Calculated properties

Task: estimate the r²SCAN result for Ag on the Ru site at the Σ3 (111)[1-10] symmetric tilt grain boundary of CsCl-type RuAl (areal solute density 3.24 atoms/nm²) (remark: the solute's site lies off the boundary plane).
Answer: shortest Ag-Al distance 2.66 Å, shortest Ag-Ru distance 2.91 Å, Bader charge of the Ag solute -0.88 e and expansion normal to the boundary, relative to the clean one 0.10 Å